crystal  case  method  remark  NQCC C_Q for Ga-71 [MHz]  electric field gradient asymmetry parameter
a-InGaZnO<sub>4</sub> obtained at a quenching rate of 3 K ps⁻¹  Ga atom (bonded to 5 O; 3.53 Å from the defect) at an O vacancy holding one H (charge -1; as H on metal; the missing O was bonded to 3 In; nearest metals In at 1.6 Å, In at 2.1 Å, In at 2.2 Å, Ga at 2.9 Å and Ga at 3.5 Å)  r2SCAN  such values missed their lab check; a learned potential made the glass; metals trap two of the electrons, and in HSE06 such forms are almost never as stable as charge +1  -11.7  0.53